Within r2SCAN-L, PbSn2ZnS4 in Cm is found to have a hole effective mass (harmonic mean over directions) of 0.613 m_0. ordered Mg0.5Cd0.5Se in R3m was studied in PET-OMat-S (machine-learned potential), where its volume per atom equals 28.4 Å³/atom.